Within DFT-r2SCAN, the calcium samarium palladium antimonide CaSm4Pd2Sb in I4/mcm, No. 140 is found to have a density of 7.55 g/cm³, an energy above competing phases of 18 meV/atom and a states at Fermi level of 0.72 per eV per atom.
Within optB86b-vdW, YTeSe4 in Cmc21 is found to have a density of 5.03 g/cm³, an energy above competing phases of 161 meV/atom and a states at Fermi level of 0.43 per eV per atom.
the Lu-Ru compound LuRu in Pm-3m, No. 221 was studied in DFT-PBE, where its density equals 12.32 g/cm³, its cohesive energy equals 5.84 eV/atom and its states at Fermi level equals 1.09 per eV per atom.
Within DFT-r2SCAN, the tungsten molybdenum iron phosphide WMo2Fe2P5 in P-6m2, No. 187 is found to have a density of 7.82 g/cm³, an energy above competing phases of 28 meV/atom, a cohesive energy of 5.07 eV/atom and a states at Fermi level of 0.32 per eV per atom.
Within DFT-PBE, the Pt-Zn compound PtZn in Pm-3m, No. 221 is found to have a density of 14.83 g/cm³, an energy above competing phases of 50 meV/atom, a cohesive energy of 3.83 eV/atom and a states at Fermi level of 0.50 per eV per atom.
the barium gold silicide BaAuSi in P-6m2, No. 187 was studied in DFT-PBE, where its density equals 7.28 g/cm³, its energy above competing phases equals 41 meV/atom, its cohesive energy equals 3.76 eV/atom and its states at Fermi level equals 0.71 per eV per atom.
Within DFT-r2SCAN, calcium zirconium sulfide in R-3, No. 148 is found to have a density of 3.15 g/cm³, an energy above competing phases of 29 meV/atom and a cohesive energy of 5.36 eV/atom.
Within r2SCAN+rVV10, indium arsenate in Cmcm, No. 63 is found to have a density of 5.46 g/cm³ and a cohesive energy of 4.49 eV/atom.
TiTeS in P3m1 was studied in r2SCAN+D4, where its density equals 4.74 g/cm³, its energy above competing phases equals 20 meV/atom and its states at Fermi level equals 0.30 per eV per atom.
Within r2SCAN+rVV10, sodium hexachlorohafnate in R-3, No. 148 is found to have a density of 3.18 g/cm³, an energy above competing phases of 8 meV/atom and a cohesive energy of 4.06 eV/atom.
Within r2SCAN+rVV10, ZnInIO6 in P4_2nm, No. 102 is found to have a density of 6.42 g/cm³ and a cohesive energy of 3.65 eV/atom.
K4ZnO3 in Aea2 was studied in DFT-r2SCAN, where its density equals 2.63 g/cm³ and its cohesive energy equals 3.00 eV/atom.
KB4CN3 in Cmcm, No. 63 was studied in DFT-r2SCAN, where its density equals 1.86 g/cm³, its energy above competing phases equals 10 meV/atom and its cohesive energy equals 6.30 eV/atom.
Within r2SCAN+rVV10, Hf2As2S7 in Pm, No. 6 is found to have a density of 4.56 g/cm³, an energy above competing phases of 54 meV/atom and a cohesive energy of 4.74 eV/atom.
Sr6YSc(BO3)6 in R-3, No. 148 was studied in DFT-r2SCAN, where its density equals 4.19 g/cm³, its energy above competing phases equals -9 meV/atom and its cohesive energy equals 6.54 eV/atom.
Os2AgGaAl2 in P4mm was studied in DFT-r2SCAN, where its density equals 11.77 g/cm³, its cohesive energy equals 5.09 eV/atom and its states at Fermi level equals 0.29 per eV per atom.
NbReO6 in R3 was studied in r2SCAN+rVV10, where its density equals 5.99 g/cm³, its energy above competing phases equals 15 meV/atom and its cohesive energy equals 6.18 eV/atom.
Within DFT (LDA), pyrochlore yttrium pyrogermanate is found to have a density of 6.10 g/cm³.
Within DFT-r2SCAN, ZrNiSi in Pnma is found to have a density of 6.63 g/cm³, a cohesive energy of 5.94 eV/atom and a states at Fermi level of 0.158 per eV per atom.
TiNb7B8S8 in P3m1 was studied in DFT-r2SCAN, where its density equals 4.96 g/cm³, its cohesive energy equals 6.18 eV/atom and its states at Fermi level equals 0.19 per eV per atom.
Tb2Ni2PbSb in P-4m2 was studied in DFT-r2SCAN, where its density equals 9.67 g/cm³, its energy above competing phases equals 9 meV/atom and its states at Fermi level equals 0.78 per eV per atom.
Within DFT-PBE, the Ba-Y-Pb compound BaY2Pb2 in I4/mmm, No. 139 is found to have a density of 6.58 g/cm³, a cohesive energy of 3.67 eV/atom and a states at Fermi level of 0.68 per eV per atom.
KCu2Au4 in P4/mmm was studied in DFT-PBE, where its density equals 10.65 g/cm³, its energy above competing phases equals 85 meV/atom, its cohesive energy equals 2.96 eV/atom and its states at Fermi level equals 0.26 per eV per atom.
Within r2SCAN+rVV10, zinc antimonate in P4_2/mnm, No. 136 is found to have a density of 6.65 g/cm³, an energy above competing phases of -124 meV/atom and a cohesive energy of 4.38 eV/atom. Experimentally, it has a density of 6.75 g/cm³ (tetragonal, C4 type).
Within DFT-r2SCAN, BaGaO(BO3) in C2/c is found to have a density of 4.26 g/cm³, an energy above competing phases of -1 meV/atom and a cohesive energy of 5.88 eV/atom.
Within r2SCAN+rVV10, delafossite AgRhO2 is found to have a density of 8.00 g/cm³, an energy above competing phases of 10 meV/atom and a cohesive energy of 4.41 eV/atom.
Within DFT-r2SCAN, thorium oxytelluride in P4/nmm, No. 129 is found to have a density of 8.52 g/cm³, an energy above competing phases of -92 meV/atom and a cohesive energy of 6.58 eV/atom. Measurements on it find a density of 9.72 g/cm³ (PbFCl type, X-ray density, X-ray diffraction).
Within DFT-PBE, the Gd-Sc-Pd-Ag compound Gd3Sc3Pd2Ag in P-62m, No. 189 is found to have a density of 7.07 g/cm³, an energy above competing phases of 47 meV/atom, a cohesive energy of 4.16 eV/atom and a states at Fermi level of 1.24 per eV per atom.
Within DFT-r2SCAN, Cs2Ag2SnS4 in Pccm is found to have a density of 4.71 g/cm³ and a cohesive energy of 3.24 eV/atom. Experiment gives Cs2Ag2SnS4 (orthorhombic) a density of 4.796 g/cm³ (calculated from X-ray cell).
Within DFT-PBE, the barium copper arsenide BaCuAs in P6_3/mmc, No. 194 is found to have a density of 5.98 g/cm³, a cohesive energy of 3.57 eV/atom and a states at Fermi level of 0.09 per eV per atom.
Within DFT-r2SCAN, GdAlO3 perovskite in Pnma is found to have a density of 7.44 g/cm³, an energy above competing phases of -20 meV/atom and a cohesive energy of 6.81 eV/atom. When GdAlO3 (Pnma) is measured, the density is 7.4 g/cm³ (perovskite, theoretical full density).
Within DFT-r2SCAN, Ba3BN3 in P4/mmm is found to have a density of 5.23 g/cm³ and a cohesive energy of 4.81 eV/atom.